First-principles data

Within r2SCAN+rVV10, cubic BaNbO3(111) deposited on hexagonal Al5C3N(0001) is found to have a smallest cross-interface atomic separation of 2.60 angstrom and a dipole potential step across the interface of 1.52 eV.
fcc Cu(110) deposited on trigonal La2O2Se(0001) was studied in r2SCAN+rVV10, where its smallest cross-interface atomic separation equals 1.97 angstrom and its dipole potential step across the interface equals 1.71 eV.
β-Mo2N(101) deposited on rhombohedral Ba2NF(10-14) was studied in r2SCAN+rVV10, where its smallest cross-interface atomic separation equals 1.84 angstrom and its dipole potential step across the interface equals 2.72 eV.
P63/mmc Zr(0001) on Fm-3m Li2O(111), fit 2 was studied in r2SCAN+rVV10, where its smallest cross-interface atomic separation equals 2.00 angstrom and its dipole potential step across the interface equals 2.28 eV.
Im-3m Nb(110) on Fm-3m NaF(100), fit 2 was studied in r2SCAN+rVV10, where its smallest cross-interface atomic separation equals 2.16 angstrom and its dipole potential step across the interface equals 2.09 eV.
P21/m HfTe3(001) on Imma Zn2SnO4(001) [spinel (100)] was studied in r2SCAN+rVV10, where its smallest cross-interface atomic separation equals 2.80 angstrom and its dipole potential step across the interface equals -0.566 eV.
Within r2SCAN+rVV10, orthorhombic AuSn4(010) deposited on tetragonal Ba2ZrO4(001) is found to have a smallest cross-interface atomic separation of 2.14 angstrom and a dipole potential step across the interface of 2.51 eV.
C15 YRh2(111) deposited on hexagonal BN(0001) was studied in r2SCAN+rVV10, where its smallest cross-interface atomic separation equals 2.23 angstrom and its dipole potential step across the interface equals 0.354 eV.
P42/mnm CoGa3(001) on I-42m Cu2CdGeTe4(001) was studied in r2SCAN+rVV10, where its smallest cross-interface atomic separation equals 2.41 angstrom and its dipole potential step across the interface equals 0.0263 eV.
Within r2SCAN+rVV10, L21 Co2FeAl(111) deposited on orthorhombic Ag3PSe4(010) is found to have a smallest cross-interface atomic separation of 2.12 angstrom and a dipole potential step across the interface of -1.25 eV.
Fm-3m Al(111) on Pnma CaMnO3(100) was studied in r2SCAN+rVV10, where its smallest cross-interface atomic separation equals 1.75 angstrom and its dipole potential step across the interface equals -1.05 eV.
Within r2SCAN+rVV10, C40 NbGe2(10-11) deposited on tetragonal ZrO2(001) is found to have a smallest cross-interface atomic separation of 2.02 angstrom and a dipole potential step across the interface of -0.126 eV.
Within r2SCAN+rVV10, fcc Au(111) deposited on cubic Xe(111) is found to have a smallest cross-interface atomic separation of 3.61 angstrom and a dipole potential step across the interface of 0.586 eV.
Within r2SCAN+rVV10, Im-3m Mo(110) on I4/mmm Na4OI2(001), fit 2 is found to have a smallest cross-interface atomic separation of 3.11 angstrom and a dipole potential step across the interface of 1.97 eV.
Pmmn Ag3Sn(001) on I41/a NbO2(100) was studied in r2SCAN+rVV10, where its smallest cross-interface atomic separation equals 2.19 angstrom and its dipole potential step across the interface equals 0.626 eV.
Fm-3m Cs2TeCl6(100) on P41212 SiO2(001) was studied in r2SCAN+rVV10, where its smallest cross-interface atomic separation equals 2.02 angstrom and its dipole potential step across the interface equals -2.93 eV.